First-principles data

## hexagonal Ru (ruthenium metal) (space group P63/mmc), point defect As_Ru
PBEsol + defect scattering theory results
isotropic average of the dilute-limit defect resistivity per at.%: 8.39 μΩ cm per at.%

## cubic Mo3Si (trimolybdenum silicide) (space group Pm-3n), point defect B_Si
RPBE + defect scattering theory results
remark: not checked against measurements
dρ_0/dc (c → 0): 1.30 μΩ cm per at.%